{"formula": "Zr5Sn3C", "sg": "P63/mcm", "case": "Pb substituting for Sn, 1 in 12", "xc": "DFT-PBEsol", "ΔE_sub [eV]": 0.77}
{"formula": "orthorhombic barium orthosilicate", "sg": "Pnma, orthorhombic", "case": "barium-site sodium (Na_{Ba}) (20-fold site), on 1 of 8 sublattice sites", "xc": "DFT-r2SCAN", "ΔE_sub [eV]": 5.08}
{"formula": "cubic ZnIrTaMg", "sg": "F-43m, cubic", "case": "iridium-site ruthenium (Ru_{Ir}), on 1 of 8 sublattice sites", "xc": "vdW-DF2", "remark": "doubtful: it includes the strain energy of another functional's geometry", "ΔE_sub [eV]": 0.79}
{"formula": "monoclinic GaCrCu2O4", "sg": "C2/m, monoclinic", "case": "copper-site lead (Pb_{Cu}), on 1 of 8 sublattice sites", "xc": "DFT-PBEsol", "ΔE_sub [eV]": 1.11}
{"formula": "3R-copper indium oxide", "case": "copper-site iridium (Ir_{Cu}), on 1 of 13 sublattice sites", "xc": "DFT-r2SCAN", "ΔE_sub [eV]": 2.68}
{"formula": "hexagonal Zr2N2Te", "sg": "P63/mmc, hexagonal", "case": "tellurium-site arsenic (As_{Te}), on 1 of 6 sublattice sites", "xc": "r²SCAN+rVV10", "ΔE_sub [eV]": 0.63}
{"formula": "3C-silicon carbide", "sg": "F-43m, cubic", "case": "silicon-site magnesium (Mg_{Si}), on 1 of 27 sublattice sites", "xc": "OFR2", "remark": "doubtful: it includes the strain energy of another functional's geometry", "ΔE_sub [eV]": 4.02}
{"formula": "orthorhombic Al2Ga8Zn", "sg": "Cmmm, orthorhombic", "case": "aluminum-site tin (Sn_{Al}), on 1 of 6 sublattice sites", "xc": "BEEF-vdW", "remark": "doubtful: it includes the strain energy of another functional's geometry", "ΔE_sub [eV]": 0.24}